First-principles data

At the DFT-r2SCAN level, Pd₃SbTe [Pmc2₁] shows a hyperbolic bandwidth of 0.00 eV and a mean ε2 over 800–2500 nm (interband only, no Drude term) of 38.
At the r2SCAN+rVV10 level, WMoTe₄ [Cmm2] shows an electron effective mass of 0.73 m₀.
At the DFT-r2SCAN level, KLuO₂ [R3̄m] shows a hole eff. mass (ab plane) of 1.2 m₀ and a mh* along c of 12 m₀.
According to DFT-r2SCAN, YAu3Al7 [R-3c] has an imaginary part of the dielectric constant due to interband transitions at 3 eV of 21 and an imaginary part of the dielectric constant due to interband transitions at 5 eV of 7.1.
According to DFT-r2SCAN, La₂Pt₆P₃ [I4₁/amd] has a minimum Pt–P interatomic distance of 2.36 angstrom and a minimum La–P interatomic distance of 3.10 angstrom.
At the DFT-r2SCAN level, Ba₂Ga₃Al₆ [P6̄2m] shows an average partial charge on barium by Bader partitioning of 1.11 e, an average partial charge on gallium by Bader partitioning of -1.64 e and an average partial charge on aluminum by Bader partitioning of 0.45 e.
At the r2SCAN+U level, NH₅VSe₂O₇ [P2₁/m] shows a Pugh's ratio B/G of 2.12, a longitudinal wave velocity of 4.33 km/s, a shear wave velocity of 2.33 km/s, an average sound speed v_avg of 2.60 km/s, a Debye temperature of 356 K and an amorphous limit of the lattice thermal conductivity of 1.1 W m-1 K-1.
At the DFT-HSE06 level, SrGdAuTe₃ [Cmcm] shows a calculated smallest valence-to-conduction band separation at the same k-point of 1.37 eV and a calculated E_gap with SO coupling of 0.99 eV.